First-principles data

## Ti2V2In (space group I4/mmm)
r2SCAN meta-GGA results
E_f: -0.14 eV/atom

## Ba3Ru2TaO9 (space group P6_3/mmc)
r2SCAN meta-GGA results
avg. Bader charge (Ba): 1.61 e
avg. Bader charge (Ru): 1.61 e
avg. Bader charge (Ta): 2.92 e
avg. Bader charge (O): -1.22 e